ordered ScTe0.5S0.5 (P4/mmm) was studied in r2SCAN, where its theoretical density equals 4.712 g/cm3, its mean nearest-neighbor separation equals 2.800 Å, its a-axis length equals 3.963 Å, its unit-cell parameter c equals 5.599 Å and its ⟨dNN⟩ (S site, 6-fold coordination) equals 2.802 Å.
Within optB88-vdW, GaB2Sb3 (Imm2) (remark: doubtful: it includes the strain energy of another functional's geometry) is found to have a ΔEf of 0.3 eV atom⁻¹.
Within BEEF-vdW, KPH (P1) is found to have a me* of 0.54 m_e.
Within PBEsol, Ti2V4Pd3 (Fmm2) is found to have an electronic DOS in a window of about ±0.2 eV centered on the Fermi energy of 1.327 states/eV per atom.